Simulation summary

monoclinic Co4PdPt3 in Cm by PBEsol+DMFT → maximum dynamically screened moment of a d shell in the paramagnetic state 1.415 Bohr magnetons, max. instantaneous d moment 1.835 Bohr magnetons, effective mass enhancement 2.960
cubic Co7Pt in Fm-3m, under biaxial strain of +3% in the (001) plane, other dimensions fixed by LDA → net magnetic moment μ 1.5 μB per atom
monoclinic PdNiGe2 in P21/m, ε_[001] = -2.4%, uniaxial by HISS → theoretical band gap 0.0 eV
hexagonal AuS in P63/mmc by LDA (VWN) → density of states within about 0.2 eV of the Fermi energy 0.681 states/eV per atom, ⟨vF⟩ 4.818 10⁵ m/s